Calculated properties

LaTiSi (P4/nmm) by optB86b-vdW => formation enthalpy -0.59 eV per atom
TiRhCuSi2 (No. 119) by PET-OMat-S (machine-learned potential) => formation enthalpy -0.54 eV per atom